Calculated properties

α-cristobalite SiO2(101) surface with 4.9 single silanol groups per nm², band of the rock of CH3 bonded to N (mixed with the antisymmetric N-C stretch of CH3 bonded to N; the 3rd highest in wavenumber of 3 such; 6 modes per cell) at the reacting site after the step La-O-H* + Hf(NMe2)4 → La-O-Hf(NMe2)3* + HNMe2 (earlier: LaCp3 binds at O-H and loses Cp as CpH, then H2O replaces the grafted group's Cp with OH, releasing CpH (twice)), slab model with a cell area of 1.6 nm² by r²SCAN+rVV10 (remark: not checked against measurements; other bonds also changed, which the equation doesn't show; the product may have lower forms) => IIR per cell (E ⊥ surface) 13 km/mol